Computed values

At the PBEsol ΔSCF on r²SCAN+rVV10 geometries level, an O atom (in BHO; bonded to H and B; accepting an H bond from O, donating an H bond to O) of the adsorbed product of the step O-H* + O-B(OH)2* → (O)2B(OH)* + H2O (earlier: BCl3 binds at O-H and loses Cl as HCl, then H2O replaces the grafted group's Cl with OH, releasing HCl (twice)) on amorphous SiO<sub>2</sub> bearing 4.1 OH groups per square nanometer (coverage 0.69 × 10¹⁴ cm⁻²) (remark: its lab check passed, but had no case like this; one small patch, and a learned potential made the glass; the surface is metastable, as it has a lower form; the product may have lower forms) shows an O 1s core ionization energy (relative to the vacuum level of the surface with no adsorbate, calibrated using one experimental peak) of 538.81 eV and an O 1s chemical shift referenced to the substrate's own O 1s line of 0.65 eV.

At the HSE06 ΔSCF on r²SCAN+rVV10 geometries level, an O atom (in C3H9O3Ti; bonded to C and Ti, and to Ti of the surface) of the adsorbed product of the step O-H* + Ti(OMe)4 → O-Ti(OMe)3* + MeOH on surface-hydroxylated anatase TiO<sub>2</sub>(001) (4.7 OH_t/nm²) (coverage 0.78 × 10¹⁴ cm⁻²) (remark: its lab check passed, but had no case like this; the real surface's full reconstruction is left out; the product may have lower forms) shows an O 1s core ionization energy (relative to the vacuum level of the surface with no adsorbate, calibrated using one experimental peak) of 537.29 eV and an O 1s chemical shift referenced to the substrate's own O 1s line of 1.54 eV.

According to r²SCAN ΔSCF on r²SCAN+rVV10 geometries, an O atom (in a molecule with no bond to the surface; bonded to C; one of 6 alike) of intact adsorbed Mo(CO)6 on amorphous HfO<sub>2</sub> bearing 6.7 OH groups per square nanometer (coverage 0.84 × 10¹⁴ cm⁻²) (remark: its lab check passed, but had no case like this; one small patch, and a learned potential made the glass) has an O 1s core ionization energy (relative to the vacuum level of the surface with no adsorbate, calibrated using one experimental peak) of 538.79 eV, an O 1s chemical shift referenced to the substrate's own O 1s line of 4.44 eV, an O 1s BE shift from the substrate line (initial-state part only) of 3.86 eV and a final-state contribution to the O 1s core-level shift relative to the substrate peak of 0.58 eV.

At the HSE06 ΔSCF on r²SCAN+rVV10 geometries level, an O atom (bonded to C; 2.9 Å above the adsorbate-free surface's top heavy atom; one of 2 alike) of intact adsorbed W(CO)6 on bare monoclinic ZrO2(-111) (coverage 0.75 per nm²) (remark: its lab check passed, but had no case like this) shows an O 1s core ionization energy (relative to the vacuum level of the surface with no adsorbate, calibrated using one experimental peak) of 538.18 eV and an O 1s chemical shift referenced to the substrate's own O 1s line of 3.00 eV.

According to HSE06 ΔSCF on r²SCAN+rVV10 geometries, an O atom (in a molecule with no bond to the surface; bonded to C and Si; accepting 2 H bonds from O) of intact adsorbed SiMe3(OMe) on hydroxylated α-Al2O3(0001), with 15.3 bridging OH per nm² (coverage 0.73 per nm²) (remark: its lab check passed, but had no case like this) has an O 1s core ionization energy (relative to the vacuum level of the surface with no adsorbate, calibrated using one experimental peak) of 536.96 eV and an O 1s chemical shift referenced to the substrate's own O 1s line of 2.81 eV.

At the r²SCAN ΔSCF on r²SCAN+rVV10 geometries level, an O atom (in CHO; bonded to C, and to Zn of the surface) of reacted HCOOH (split into OH (on Zn) and CHO (on O and Zn)) on hydroxylated (0001) surface of wurtzite ZnO with 5.6 bridging OH groups per nm² (coverage 0.92 × 10¹⁴ cm⁻²) (remark: the slab has an unscreened polarization field; the slab's own field lowers the top's lines by roughly 0.2 eV against the substrate's; other products may be lower) shows an O 1s core ionization energy (relative to the vacuum level of the surface with no adsorbate, calibrated using one experimental peak) of 535.53 eV, an O 1s chemical shift referenced to the substrate's own O 1s line of 2.25 eV and an O 1s BE shift from the substrate line (initial-state part only) of 0.93 eV.

According to PBEsol ΔSCF on r²SCAN+rVV10 geometries, a surface O atom (bonded to H and In, and to Ga of the adsorbate; 0.8 Å above the adsorbate-free surface's top heavy atom) beside the adsorbed product of the step O-GaMe2* + H2O → O-GaMe(OH)* + CH4 (earlier: GaMe3 binds at O-H and loses Me as CH4) on surface-hydroxylated bixbyite-structured In<sub>2</sub>O<sub>3</sub>(111) bearing 3.4 bridge-bonded OH per nm² (coverage 0.56 × 10¹⁴ cm⁻²) (remark: its lab check passed, but had no case like this; the product may have lower forms) has an O 1s core ionization energy (relative to the vacuum level of the surface with no adsorbate, calibrated using one experimental peak) of 536.07 eV and an O 1s chemical shift referenced to the substrate's own O 1s line of 2.01 eV.

According to r²SCAN ΔSCF on r²SCAN+rVV10 geometries, an O atom (in OH; bonded to H, and to 2 Pt of the surface; donating an H bond to O) of reacted H2O2 (split into 2 × OH (on Pt)) on bare Pt(111) surface (coverage 0.94 × 10¹⁴ cm⁻²) (remark: other products may be lower) has an O 1s BE (vs. E<sub>F</sub>, one-point calibration to experiment) of 529.82 eV.